polar orthorhombic (Pca21) HfO2 with Fe on 12.5% of the cation sites and compensating vacancies on 3.12% of the O sites, stress-free, Hf28Fe4O62 SQS supercell, one configuration / r²SCAN (remark: not checked against measurements) / calculated energy gap (counting any defect levels): 1.63 eV
amorphous SiO2 with 4.1 Si-CH3 per nm², Br atom (bonded to Hf; one of 4 alike) of intact adsorbed HfBr4, coverage 0.69 per nm² / HSE06 ΔSCF on r2SCAN+rVV10 geometries (remark: its lab check passed, but had no case like this; one small patch, and a learned potential made the glass) / Br 3d5/2 core ionization energy (relative to the vacuum level of the surface with no adsorbate, calibrated using one experimental peak): 73.44 eV
bare Ru(0001), (1,3-cyclohexadiene)(p-cymene)ruthenium adsorbed on a full inhibitor layer of acetylacetone (enol) (bound by Hacac → C5H7O2* + ½ H2; 2.5 per nm²), less one molecule per cell,, 1.57 nm² cell / rev-vdW-DF2//r2SCAN+rVV10 (remark: not checked against measurements) / adsorption energy for molecular (undissociated) adsorption, negative if favourable: -0.87 eV
2H-MoS2 (P63/mmc), Ge on Mo's site / r2SCAN+rVV10 (remark: this charge state isn't settled) / Q_Bader(Ge), q = 0: 1.27 e
water-solvated SiHF2-H, unreacted, with the bond to be attacked shown as a dash / B3LYP-D4/C-PCM / Si–H distance to the leaving group: 1.468 angstrom
gas-phase protolysis Ru(C2H5)Cp(CO)2 + HI → RuCpI(CO)2 + C2H6 / ωB97X-D3(BJ) / reacting Ru-C bond length in reactant 1: 2.13 angstrom / Mayer bond order in reactant 1 of the Ru–C bond involved in the reaction: 0.91 / Ru Hirshfeld charge (first reactant): 0.33 e / H–I interatomic distance for the bond undergoing reaction in the second reactant: 1.61 angstrom / second-reactant Mayer bond order for the H–I bond that undergoes reaction: 0.99
low-density non-crystalline InGaZnO4 (mass density 5.53 g/cm³), Zn atom (bonded to 4 O; 2.99 Å from the defect) at an O vacancy (charge 0; the missing O was bonded to 1 In and 2 Ga; nearest metals Ga at 1.6 Å, In at 1.7 Å, Ga at 2.5 Å, Zn at 3.0 Å and Ga at 3.5 Å) / r²SCAN (remark: such values missed their lab check; a learned potential made the glass) / C_Q(⁶⁷Zn): 15.3 MHz / EFG asymmetry parameter η: 0.82
the transition state of the gas-phase protolysis ScCp3 + HCOOH → Sc(HCOO)Cp2 + CpH, singlet path / ωB97X-D3(BJ) / forming H–C bond length: 1.48 angstrom / MBO of the forming H–C bond: 0.40
cluster of 6 Mo atoms on Ti(0001), lowest-energy flat-lying configuration / GGA-PBEsol (remark: the program warned about an electronic state; the slab's magnetism may be an artefact) / shortest Mo-Mo distance in the cluster: 2.44 angstrom / distance to the nearest surface Ti atom: 2.34 angstrom / sum of the Hirshfeld spin moments of the cluster atoms: 0.0 μ_B / binding energy of the cluster to the surface, relative to the free cluster in the same frozen geometry (positive if bound): 22.48 eV
PtAl (P213), free-standing 0.48 nm diameter [100] nanowire, 6 atoms per repeat, as Al3Pt3, 300 K, current along the wire / PBEsol on rescaled r2SCAN geometries (remark: not checked against measurements; partly reconstructed from the ideal cut) / ballistic conductance at -0.2 eV relative to the Fermi level: 2.94 G₀ / ballistic conductance at -0.1 eV relative to the Fermi level: 3.00 G₀ / ballistic conductance at +0.1 eV relative to the Fermi level: 3.14 G₀ / ballistic conductance at +0.2 eV relative to the Fermi level: 3.91 G₀
amorphous oxide of In and Ga in the atomic ratio 1:1, In atom (bonded to 6 O at 2.13 to 2.42 Å), quenched structure 3, no defects / r2SCAN with semicore states (remark: such values missed their lab check, which had only other elements; a learned potential made the glass) / ¹¹⁵In nuclear quadrupole coupling constant (C_Q): 162 MHz
perovskite SrTiO3 with 1 La for Sr and 1 Na for Sr in 8 formula units, lowest arrangement found, stress-free, space group C2, pseudocubic axes a ≤ b ≤ c / GGA-PBEsol (remark: not checked against measurements; functionals disagree on whether it's polar; the cell is polar, so this may be a frozen ferroelectric's response; omits the quantum motion that keeps real SrTiO3 non-polar; includes local shifts around the defects) / ionic polarisation (point-charge model, formal valences): 9.8 μC cm⁻²
Lu5Ir3 (P63/mcm), r2SCAN structure / r2SCAN with spin–orbit coupling / a-axis ρ₀λ figure of merit in the constant-mean-free-path approximation: 37.6 ×10⁻¹⁶ Ω m² / (ρ₀λ)_c, constant mean free path: 31.4 ×10⁻¹⁶ Ω m² / ratio λ/⟨σ⟩ of mean free path to direction-averaged conductivity (constant λ): 35.3 ×10⁻¹⁶ Ω m²
F at the Ir(111)/TiN(111) coincidence interface with Ti-terminated TiN, area per solute 1.02 nm², supercell with 16:13 surface cells, rotation angle 13.9°, in-plane strains in TiN of 0.8% and 0.8% / RPBE (remark: the same calculation in r2SCAN missed its lab check; an idealized interface, with no sites tried inside the TiN; the conductor would break within itself first) / free-surface minus interface segregation energy per solute atom (Rice-Wang, negative = embrittling), with the solute on the Ir fracture surface: -1.69 eV
monoclinic HfO2(010) between TiN(001) electrodes with 7.5 more O per nm², O atom (bonded to 1 Si at 1.73 Å and 3 Hf at 2.26 to 2.27 Å; bonded to the added Si; 4.4 Å into the monoclinic HfO2(010) from the electrode's outer plane) at Si on Hf's site (3.4 Å into the monoclinic HfO2(010) from the electrode's outer plane) in a stack / r2SCAN ΔSCF (remark: atoms' shifts narrowly missed their lab check; one small model of the interface; the shift's zero is unsure by a few tenths of an eV) / binding-energy shift of the O 1s photoelectron line from its mean position in defect-free m-HfO2(010) at 3–5.5 Å from the metal: 1.10 eV
CH2C(O)CHC(C)O* dissociation to CHC(O)CHC(C)O* + H* at the (211) surface of rhodium / optB88-vdW//rev-vdW-DF2 (remark: not checked against measurements) / ΔE of reaction with adsorbates at infinite separation: 0.29 eV